Calculated properties

With PET-OMat-S (machine-learned potential), we obtain for LaAu2 in Cmmm a volume of 24.5 Å³ per atom.